First-principles data

Q: What does r2SCAN+U give for BaMn(PO4)2 [C2/m] (evaluated at temperature T = 600 K)?
A: The median heat-carrier speed in the least thermally conductive direction is 2.3 km/s and the median relaxation time of heat-carrying phonons along the lowest-κ direction is 2.9 ps.